Simulation summary

Q: What does r²SCAN give for the (001) surface of rock-salt CrN (Fm-3m)?
A: The surface energy per unit area is 1.8 J m⁻².

Task: estimate the r²SCAN result for orthorhombic VCr3SiB4 (#44).
Answer: enthalpy of formation -0.5 eV per atom

Q: What does Boltzmann equation in PET-MAD, on a structure that the potential relaxed and DFT didn't give for Zn3As2 (P-421m) (temperature: 300)?
A: The mean phonon thermal conductivity κph at 300 K from the Peierls-Boltzmann equation with a learned interatomic potential is 1.56 W m-1 K-1, the highest principal lattice thermal conductivity at 300 K from the Peierls–Boltzmann equation with a machine-learned force field is 1.71 W m-1 K-1, the smallest principal value of the MLIP-based BTE lattice thermal conductivity tensor at 300 K is 1.49 W m-1 K-1, the anisotropy factor κ_lat(max)/κ_lat(min) at T = 300 K from the BTE with MLIP force constants is 1.15, the direction-averaged LTC in the isotopically pure limit at 300 K (MLP-based phonon BTE) is 1.57 W m-1 K-1 and the mode-averaged relative phonon linewidth ⟨Γ/ω⟩ (MLFF + BTE, 300 K) is 7.24 %.
Experimentally, Zn3As2 (phase not stated) has a thermal conductivity of 2.2 W/(m K) (300 K).

Q: What does r²SCAN give for hexagonal Ta3W2B12 (#191)?
A: The cell volume per atom is 9 A^3/atom.

Task: estimate the r2SCAN+rVV10 result for DyScSb2 (R-3m).
Answer: cell volume per atom 27 A^3/atom

Q: What does Boltzmann equation in r2SCAN give for monoclinic GaRh3O6 (#7) (temperature: 300)?
A: The lattice thermal conductivity (κxx + κyy + κzz)/3 at 300 K (r2SCAN, BTE) is 27.12 W m-1 K-1, the lattice thermal conductivity along the least conductive direction at 300 K (BTE, r2SCAN) is 24.64 W m-1 K-1, the κL,max/κL,min at 300 K (r2SCAN, BTE) is 1.19, the average frequency-normalised phonon linewidth at 300 K (Boltzmann transport, r2SCAN) is 0.75 % and the coherence fraction κC/(κP + κC) at 300 K from r2SCAN BTE calculations is 1.11 %.

Q: What does r²SCAN give for monoclinic indium(III) iodide (InI3) (#12)?
A: The bulk elastic modulus is 9 GPa.

Task: estimate the r²SCAN result for rhombohedral BaCaPCl (#160).
Answer: enthalpy of formation -1.9 eV per atom